| Formula | Symmetry | Method | Result |
|---|---|---|---|
| AgZnInF6 | P-31c | r2SCAN meta-GGA | hole mass (in the ab plane) 6.5 m_e; hole mass (along c) 5.1 m_e |
| CsYCuBr5 | C2/c | r2SCAN+rVV10 | hole mass (along b) 3.4 m_e; hole mass (at 4° from a) 5.2 m_e; hole mass (at 4° from the normal to the ab plane) 21 m_e |
| KPbMnCl5 | C2/c | r2SCAN+U+rVV10 | hole mass (along c) 1.0 m_e; hole mass (normal to the bc plane) 8.6 m_e; hole mass (along b) 15 m_e |
| C15H18N2O | P-1 | r2SCAN+rVV10 | hole mass (at 4° from the normal to the bc plane) 5.4 m_e; hole mass (at 2° from b) 14 m_e |
| K3LaEr2S6 | C2/m | r2SCAN+rVV10 | hole mass (along b) 0.76 m_e; hole mass (along a) 0.76 m_e; hole mass (normal to the ab plane) 3.9 m_e |
| Rb2Ag(CO3)2 | C2/m | r2SCAN meta-GGA | hole mass (along b) 0.17 m_e |
| Na2LiB5P2O14 | P2_1/m | r2SCAN meta-GGA | hole mass (along b) 6.1 m_e; hole mass (at 5° from a) 9.7 m_e |
| Al2TiI6Br2 | C2/m | r2SCAN+U+rVV10 | hole mass (at 3° from c) 31 m_e |
| P2Te4O13 | P2_1/c | r2SCAN+rVV10 | hole mass (at 24° from the normal to the bc plane) 1.8 m_e; hole mass (along b) 2.4 m_e; hole mass (at 4° from [10−1]) 6.6 m_e |
| Tl3PmDy2Se6 | C2/m | r2SCAN+rVV10 | hole mass (normal to the ab plane) 0.17 m_e; hole mass (along a) 0.42 m_e; hole mass (along b) 0.42 m_e |
| Ba8Sb4OF2 | I4/mmm | r2SCAN+rVV10 | hole mass (in the ab plane) 0.30 m_e; hole mass (along c) 5.0 m_e |
| La2ScTiO6 | P21/c | r2SCAN+U | hole mass (along b) 3.9 m_e; hole mass (at 10° from c) 10 m_e; hole mass (at 10° from the normal to the bc plane) 36 m_e |
| NbN2F5 | Imm2 | r2SCAN+rVV10 | hole mass (along b) 19 m_e; hole mass (along a) 23 m_e |
| C6H22CuN4O8 | P-1 | r2SCAN+rVV10 | hole mass (at 19° from c) 19 m_e |
| CuCr2O4H | P-6m2 | r2SCAN+U | hole mass (in the ab plane) 2.4 m_e |
| Na2Sn(OH)6 | R-3 | r2SCAN+rVV10 | hole mass (in the ab plane) 7.2 m_e; hole mass (along c) 11 m_e |
| Ag5HgCl12 | P-1 | r2SCAN+rVV10 | hole mass (along [110]) 5.9 m_e; hole mass (normal to the ab plane) 34 m_e |
| Li2CaMnCl8 | P-1 | r2SCAN+U+rVV10 | hole mass (at 7° from [110]) 2.7 m_e; hole mass (at 2° from [1−10]) 4.2 m_e; hole mass (at 7° from the normal to the ab plane) 20 m_e |
| Ba2Y(CO3)2F3 | Pbcn | r2SCAN meta-GGA | hole mass (along a) 13 m_e; hole mass (along c) 21 m_e |
| Na3VO2S2 | Pbca | r2SCAN meta-GGA | hole mass (along c) 12 m_e; hole mass (along b) 13 m_e; hole mass (along a) 15 m_e |
| VMo2S4 | C2/c | r2SCAN meta-GGA | hole mass (at 12° from the normal to the ab plane) 1.1 m_e; hole mass (along b) 1.2 m_e; hole mass (at 12° from a) 5.9 m_e |
| C26H37ClO6SSi | P1 | r2SCAN+rVV10 | hole mass (at 8° from a) 8.5 m_e; hole mass (at 8° from the normal to the ab plane) 33 m_e |
| C10H5FN2 | P-1 | r2SCAN+rVV10 | hole mass (at 20° from [101]) 1.7 m_e; hole mass (at 2° from b) 3.7 m_e; hole mass (at 17° from [10−1]) 10 m_e |
| Li7SbO6 | P1 | r2SCAN meta-GGA | hole mass (at 22° from b) 5.3 m_e; hole mass (at 14° from [1−11]) 10 m_e; hole mass (at 21° from [1−1−1]) 13 m_e |